Computed values

## AgPdCs<sub>2</sub>F<sub>6</sub> (Fm-3m)
GGA-PBEsol results
density of states within about 0.2 eV of the Fermi level: 0.385 states/eV per atom